Calculated properties

Crystal & Case & Functional & Mean distance from P to 3 W neighbours (for the defect's P) [Å] \\
\hline
2H-tungsten diselenide & pair made of the Se vacancy and a P substitutional on Se, 2H polytype, experimental lattice parameters, -1 charge state, C1-symmetric & RPBE & 2.448 \\